| Formula | Space group | Theory | Result |
|---|---|---|---|
| tetragonal Al$_{3}$AuNi$_{2}$ | P4/mmm, #123 | r2SCAN | interband ε2 (0.5 eV) 35; interband ε2 (0.75 eV) 9.2; interband ε2 (1 eV) 5.1; interband ε2 (1.25 eV) 5.3; interband ε2 (1.5 eV) 9.0; interband ε2 (2 eV) 19 |
| orthorhombic ZrLiSbS$_{4}$ | Imma, #74 | r2SCAN | mean electron mass 0.72 electron masses |
| tetragonal Zn$_{4}$Pt$_{15}$Pd | P4/mmm, #123 | r2SCAN | states at the Fermi level 0.80 per eV per atom |
| monoclinic ordered CdGeAs$_{1.5}$P$_{0.5}$ | C2, #5 | r2SCAN+rVV10 | mean Bader charge (Cd) 0.57 e; mean Bader charge (Ge) 0.60 e; mean Bader charge (As) -0.55 e; mean Bader charge (P) -0.70 e |
| monoclinic Li$_{4}$NiCo$_{3}$P$_{4}$O$_{16}$ | Pm, #6 | r2SCAN+U | magnetisation 0.041 T |
| hexagonal Hf$_{4}$SiC$_{2}$S | P$\bar{6}$m2, #187 | r2SCAN | quadrupole coupling size (S) 6.04 MHz; highest NQR line (S) 3.02 MHz |
| Hf3V2Al6 | Pmmn | r2SCAN | volume 17 Å³ per atom |
| CsHF3 | P21/c | r2SCAN | mean Bader charge (Cs) 0.95 e; mean Bader charge (H) 0.73 e; mean Bader charge (F) -0.56 e |
| monoclinic TiS$_{2}$O$_{6}$ | P2$_{1}$/c, #14 | r2SCAN+U | elastic constant (C11) 124 GPa; elastic constant (C12) 46.5 GPa; elastic constant (C13) 32.7 GPa; elastic constant (C22) 114 GPa; elastic constant (C23) 55.2 GPa; elastic constant (C33) 65.3 GPa |
| triclinic C12H12AgN5O5S | P-1, no. 2 | r2SCAN+rVV10 | energy of formation -0.2 eV per atom |
| triclinic InCa$_{2}$S$_{4}$ | P$\bar{1}$, #2 | r2SCAN | energy above hull 69 meV/atom; cohesive energy 4.24 eV/atom; density 3.24 g/cm³ |
| orthorhombic GdTeO$_{3}$Br | Pnma, #62 | r2SCAN | sizes of spin moments (with spin-orbit coupling, Gd) 6.81 μB |